First-principles data

Crystal, Space group, Case, Theory, Remark, Typical Zr–Zr nearest-neighbor distance [Å], Typical nearest-neighbor distance from Zr to Si [Å], Typical nearest-neighbor distance from Zr to Ni [Å], Typical Si–Si nearest-neighbor distance [Å], Typical nearest-neighbor distance from Si to Ni [Å], Typical Ni–Ni nearest-neighbor distance [Å]
NiSi, Pnma, "randomly placed Zr atoms on Si sites, 6.2 per 100 lattice sites, or 12% of the Si sites", DFT (PBEsol), "many defects may have changed form on relaxing; a cell changed shape, which a film might not allow", 3.23, 2.82, 2.52, 2.65, 2.26, 2.54